Calculations on Ba2Ir3O8(110) surface in C2/m (11.1-Å-thick slab) with DFT-PBEsol yield a surface energy γ of 0.80 J m-2.
Calculations on the (0001) surface of Ag3Sn in P63/mmc (9.5 Å film) with WC yield a surface energy γ of 0.85 J m-2.